DFT results

formula  symmetry  case  method  remark  result
NbTiGe2  Cmmm  -  GGA-PBEsol  doubtful: it includes the strain energy of another functional's geometry  E_f -0.4 eV/atom
LiAlF4  P-43m  (110)-oriented surface, thickness t = 5.9 Å  GGA-PBEsol  -  mean nearest-neighbour (NN) spacing 1.711 angstrom; extent of the slab's atomic coordinates along the surface normal 5.867 angstrom; minimum atomic pair distance r_min 1.657 angstrom
CSi7  P-4m2  phosphorus substitutional on carbon, 1/4 substitution  r²SCAN  -  a 3.715 angstrom; cell parameter along the c axis 10.37 angstrom; doped-site bond distance d_avg, averaged over the 4 nearest neighbours 2.388 angstrom; volumetric strain based on volume per atom 3.071 %
epsilon-GaSe  -  nanosheet, layer count 1  PET-OMat-S+D3(BJ) (machine-learned potential)  -  energy of cleavage 0.3 J m⁻²